First-principles data

Compound; Symmetry; System; Functional; Atomic volume [Å³/atom]
Nb₇Sn; I4/mmm, tetragonal; -; rev-vdW-DF2; 18.6
Ag₂CuInS₄; I4̄2m, tetragonal; +1.6% isotropic strain within the (001) plane; r2SCAN meta-GGA; 22.1
ordered InAs₀.₅Sb₀.₅; F4̄3m, cubic; -; DFT (PBEsol); 31.4
Al₂SeSCl₂; Pm, monoclinic; -; HSE06+D3; 25.3
LaZrCo₂Ge₂; P3̄m1, trigonal; -; DFT (PBEsol); 17.8
ordered In₀.₈Ga₀.₂As₀.₂Sb₀.₈; Imm2, orthorhombic; -1.6% isotropic strain within the (001) plane; r2SCAN meta-GGA; 32.1
C₄H₆O₂; Fdd2, orthorhombic; 2 GPa; rVV10; 8.2
Ti2InN; P63/mmc; +3% biaxial strain in the (0001) plane; DFT (PBEsol); 14.5
Mg2Ge2P3As; Pm; -; SevenNet-0 (machine-learned potential); 23.6
FrK2Ag3Sb2; R-3m; -; PET-MAD-S 1.6 (machine-learned potential); 33.8
Y₂TiN₃; Cmmm, orthorhombic; -; MACE-MPA-0 (machine-learned potential); 13.2
ordered GaTe₀.₅S₀.₅; P4/mmm, tetragonal; -; PET-OMat-S (machine-learned potential); 22.6
HfNb₂CrC₄; C2/m, monoclinic; -; HSE06 hybrid DFT; 11.1
ordered MoTa₀.₅Nb₀.₅As₃; Cm, monoclinic; 6 GPa; r2SCAN meta-GGA; 17.5
AgAuSn; F4̄3m, cubic; -; r2SCAN meta-GGA; 22.4
KInS; Cmcm, orthorhombic; -; r2SCAN meta-GGA; 28.8